crystal & space group & case & method & remark & computed electronic band gap [eV] \\
\hline
InCoS$_2$ & P6$_3$/mmc, hexagonal & - & r²SCAN & - & 0.00 \\
RhCu7 & P-6m2 & at 5 GPa & GGA-PBEsol & - & 0.00 \\
PbSn$_5$S$_6$ & C2/m, monoclinic & - & HSE & - & 0.00 \\
LaAu$_4$In$_3$ & P4/mmm, tetragonal & - & HSE & - & 0.00 \\
Ba$_2$MnNbO$_6$ & Fm-3m, cubic & no spin & GGA-PBEsol & - & 0.00 \\
MnGe$_2$O$_5$ & P-1, triclinic & on the lattice of HgGe2O5 & evGW0@r2SCAN & - & 3.62 \\
CuAsSe4 & C2/m & - & sX-LDA & - & 0.00 \\
HfSn$_2$S$_6$ & P-31m, trigonal & - & evGW0@r2SCAN & - & 1.79 \\
Sc2S2Te & I4/mmm & - & r²SCAN & - & 0.75 \\
Ta5VRhSb & Pmm2 & - & GGA-PBEsol & - & 0.00 \\
C$_{10}$H$_{12}$As$_2$O$_4$ & P-1, triclinic & - & DSH & - & 6.50 \\
VCoGe & I4mm, tetragonal & - & HSE & - & 0.00 \\
KTlI$_2$ & R-3m, rhombohedral & - & SOGGA11-X & - & 5.27 \\
Ni$_3$ZnO$_7$ & R-3, rhombohedral & +2% biaxial strain in the (0001) plane & DD-RSH-CAM & - & 2.84 \\
C10H7N3 & P-1 & +1.2% biaxial strain in the (010) plane & HSE06+D3(BJ) & - & 3.15 \\
ZnIn$_4$P$_4$Se & R3m, rhombohedral & +1.6% biaxial strain in the (0001) plane & HSE & doubtful: the k-mesh, or the interpolation on it, may be too coarse & 1.29 \\